Calculated properties

crystal; space group; functional; remark; result
CsCuUTe3; Cmcm, no. 63; r2SCAN+rVV10; -; "elastic constant (C11) 56.2 GPa; elastic constant (C12) 15.8 GPa; elastic constant (C13) 7.9 GPa; elastic constant (C22) 29.2 GPa; elastic constant (C23) 16.3 GPa; elastic constant (C33) 78.5 GPa"
HgZnS2; Pmn21; r²SCAN; -; "elastic constant (C44) 19.7 GPa; elastic constant (C55) 18.4 GPa; elastic constant (C66) 23.3 GPa"
ICl3; P-1, no. 2; r2SCAN+rVV10; -; "elastic constant (C24) 0.0 GPa; elastic constant (C25) -2.1 GPa; elastic constant (C26) 1.9 GPa; elastic constant (C34) -1.4 GPa; elastic constant (C35) 5.9 GPa; elastic constant (C36) 1.5 GPa"
BaRuGe2; P21/m; r²SCAN; elastically unstable; "elastic constant (C11) 154 GPa; elastic constant (C12) 61.6 GPa; elastic constant (C13) 48.0 GPa; elastic constant (C22) 89.2 GPa; elastic constant (C23) 55.3 GPa; elastic constant (C33) 133 GPa"